Formula, Space group, Theory, Remark, Result
Cu2ZnGeSe4(101) (I-42m) on a FeSe2(101) (Pnnm) substrate, -, r²SCAN+rVV10, -, work of separation 0.663 J/m²; shortest distance across 2.38 Å; interface dipole 0.374 eV
film of amorphous Nd0.7Al0.3O1.5 on 4H-SiC, -, dielectric-dependent PBE0, a learned potential made the glass; 4f levels left out, calculated insulator gap 5.72 eV
P63/mmc Cd(0001) on Pn-3m Cu2O(111), -, r²SCAN+rVV10, this method failed a lab check: work of separation, work of separation 1.31 J/m²
orthorhombic La3Ni4P4, #71, r2SCAN, -, shear modulus 70 GPa; Young's modulus 177 GPa
"GeO2(01-11) (P3121) on an AlAsO4(10-12) (P3121) substrate, coincidence cell 4", -, r²SCAN+rVV10, -, shortest distance across 1.71 Å
"Pt(111) (Fm-3m) on a LaCu2(10-11) (P6/mmm) substrate, coincidence cell 3", -, r²SCAN+rVV10, -, work of separation 4.00 J/m²; shortest distance across 2.42 Å; contact potential 2.62 eV
Fm-3m Au(110) on I4122 CdAs2(110), -, r²SCAN+rVV10, this method failed a lab check: work of separation, work of separation 1.54 J/m²
RuAl(100) (Pm-3m)/KPrTe2(10-14) (R-3m) interface, -, r²SCAN+rVV10 with HSE06 band edges, this method failed a lab check: a barrier's change between two metals on one substrate; 4f levels left out, electron barrier 0.286 eV; hole barrier 1.32 eV